First-principles data

Compound; Space group; Theory; Bulk modulus B_0 [GPa]
Ba2NdMoO6; P-1, #2; r2SCAN+U; 135
MgTiCo2; Fm-3m; DFT-r2SCAN; 115